Simulation summary

Calculations on Ni3Te2 [P2_1/m] with DFT (r2SCAN) yield an average Ni vibrational frequency ωav of 156 cm⁻¹ and an average Te vibrational frequency ωav of 126 cm⁻¹.
Calculations on CuMnP2S6 [C2] with r²SCAN+rVV10 yield an average Cu vibrational frequency ωav of 92 cm⁻¹, an average Mn vibrational frequency ωav of 148 cm⁻¹, an average P vibrational frequency ωav of 405 cm⁻¹ and an average S vibrational frequency ωav of 245 cm⁻¹.
With DFT (r2SCAN), we obtain for MnCo4Al5 [P4/mmm] an average Mn vibrational frequency ωav of 214 cm⁻¹, an average Co vibrational frequency ωav of 226 cm⁻¹ and an average Al vibrational frequency ωav of 326 cm⁻¹.
Calculations on C2H12FeN10O6 [P-1] with r²SCAN+rVV10 yield a centroid of the phonon DOS of 1023 cm⁻¹, a Debye temperature from the first moment of the phonon density of states of 1963 K, a largest phonon band gap of 1343 cm⁻¹, a zero-point energy correction of 190.3 meV per atom and a constant-volume specific heat capacity at 298 K of 1.04 kJ/(kg K).
With DFT (r2SCAN), we obtain for LaPN2 [C2/c] an average La vibrational frequency ωav of 124 cm⁻¹, an average P vibrational frequency ωav of 362 cm⁻¹ and an average N vibrational frequency ωav of 468 cm⁻¹.
Calculations on RhNbO4 [P2/c] with DFT (r2SCAN) yield an average Rh vibrational frequency ωav of 250 cm⁻¹, an average Nb vibrational frequency ωav of 229 cm⁻¹ and an average O vibrational frequency ωav of 465 cm⁻¹.
Calculations on Sn(SCN)F [Pnma] with r²SCAN+rVV10 yield an average Sn vibrational frequency ωav of 104 cm⁻¹, an average C vibrational frequency ωav of 747 cm⁻¹, an average N vibrational frequency ωav of 534 cm⁻¹, an average S vibrational frequency ωav of 225 cm⁻¹ and an average F vibrational frequency ωav of 233 cm⁻¹.
With DFT (r2SCAN), we obtain for α-strontium disilicide an average Sr vibrational frequency ωav of 103 cm⁻¹ and an average Si vibrational frequency ωav of 264 cm⁻¹.
Calculations on Sr2CuF6 [Cmce] with DFT (r2SCAN) yield an average Sr vibrational frequency ωav of 149 cm⁻¹, an average Cu vibrational frequency ωav of 217 cm⁻¹ and an average F vibrational frequency ωav of 268 cm⁻¹.
Calculations on marcasite-type cobalt diselenide with DFT (r2SCAN) yield an average Co vibrational frequency ωav of 198 cm⁻¹ and an average Se vibrational frequency ωav of 166 cm⁻¹.
Calculations on YVF5 [C2/c] with r²SCAN+U yield an average Y vibrational frequency ωav of 198 cm⁻¹, an average V vibrational frequency ωav of 271 cm⁻¹ and an average F vibrational frequency ωav of 275 cm⁻¹.
With DFT (r2SCAN), we obtain for beta-yttrium pyrosilicate an average Y vibrational frequency ωav of 193 cm⁻¹, an average Si vibrational frequency ωav of 589 cm⁻¹ and an average O vibrational frequency ωav of 485 cm⁻¹.
Calculations on Y3VO6 [Cmc2_1] with r²SCAN+U yield an average Y vibrational frequency ωav of 191 cm⁻¹, an average V vibrational frequency ωav of 276 cm⁻¹ and an average O vibrational frequency ωav of 404 cm⁻¹.
Calculations on infinite-layer CaCuO2 with DFT (r2SCAN) yield a centroid of the phonon DOS of 293 cm⁻¹, a Debye temperature from the first moment of the phonon density of states of 562 K, a largest phonon band gap of 0 cm⁻¹, a zero-point energy correction of 54.5 meV per atom and a constant-volume specific heat capacity at 298 K of 0.613 kJ/(kg K).
With r²SCAN+rVV10, we obtain for Sm3Au3Bi4 [I-43d] an average Sm vibrational frequency ωav of 91 cm⁻¹, an average Au vibrational frequency ωav of 86 cm⁻¹ and an average Bi vibrational frequency ωav of 89 cm⁻¹.
With DFT (r2SCAN), we obtain for Zr5Ir3 [P6_3/mcm] an average Zr vibrational frequency ωav of 151 cm⁻¹ and an average Ir vibrational frequency ωav of 96 cm⁻¹.